First-principles data

crystal  space group  case  method  result
Cd4Zn3S7  #44  Sb substitutional on S (Sb_S) (site 4 of 7), 1/14 substitution  HSE06 hybrid DFT  theoretical widest gap near the Fermi level 1.120 eV; theoretical gap between filled and empty levels 0.000 eV
Ge2N2O  Cmc21  -  r2SCAN-L  theoretical widest gap near the Fermi level 3.008 eV; theoretical gap between filled and empty levels 3.008 eV
Rb4K2Fe2O5  #8  neutral O vacancy (V_O) (site 2 of 3), supercell of 26 atoms  r2SCAN meta-GGA  theoretical widest gap near the Fermi level 0.615 eV
Ga8TeSe3S4  #1  Br substitutional on Se (Br_Se) (site 2 of 3), 1/6 substitution  r2SCAN+D4+SOC  theoretical widest gap near the Fermi level 0.652 eV; theoretical gap between filled and empty levels 0.000 eV
La2SeF2Cl2  #166  neutral Se self-interstitial (Se_i), supercell of 28 atoms  HSE06+D3(BJ)  theoretical widest gap near the Fermi level 2.683 eV; theoretical gap between filled and empty levels 2.683 eV
Zn4SSe3  #121  neutral Se on the S site (Se_S), supercell of 32 atoms  DFT (PBEsol)  theoretical widest gap near the Fermi level 1.396 eV; theoretical gap between filled and empty levels 1.396 eV
AlB3N4  #215  -  r2SCAN meta-GGA  theoretical widest gap near the Fermi level 4.161 eV; theoretical gap between filled and empty levels 4.161 eV
In7GaP4As4  #25  neutral O interstitial (O_i), supercell of 32 atoms  r2SCAN+D3(BJ)-ATM  theoretical widest gap near the Fermi level 0.707 eV; theoretical gap between filled and empty levels 0.707 eV